Computed values

Ba2CaPb3S6 (C2/m) | DFT (PBEsol) | computed E_gap: 1.64 eV
K3LuBrCl5 (P1) | r2SCAN meta-GGA (remark: without LO-TO splitting) | ω_max(Γ): 268 cm⁻¹
SnGeO4 (I-4m2), -0.8% biaxial strain in the (001) plane | GW (G₀W₀@r2SCAN) | computed E_gap: 3.60 eV
InGaP2O8 (C2) | HSE06 hybrid DFT | cell volume per atom: 15.8 A^3/atom
AlZr3Ti2 (P4/mmm) | PET-OMat-S (machine-learned potential) (remark: without LO-TO splitting) | ω_max(Γ): 264 cm⁻¹
AgSc2AsSe2 (I-4m2), +2% uniaxial strain along [100] | revTPSS | computed direct band gap: 1.522 eV
IrRu3 (Pm-3m) | HSE06 hybrid DFT (remark: doubtful: it includes the strain energy of another functional's geometry) | formation energy from the elements: 0.04 eV per atom
Y3Sc2GaN6 (Cmmm), on the lattice of Y3Sc2InN6 | r2SCAN meta-GGA | computed direct band gap: 0.529 eV